| Formula | Space group | Method | Remark | ΔH_mix relative to Fe5Sn (Cmmm) and Fe5Pb (Cmmm) [meV per atom] |
|---|---|---|---|---|
| Fe10SnPb intermetallic | C2/m | SOGGA | doubtful: it includes the strain energy of another functional's geometry | 3.024 |